DFT results

HSEsol run on Mg3GaN3 in P2/m, monoclinic finished: calculated bandgap energy = 2.8 eV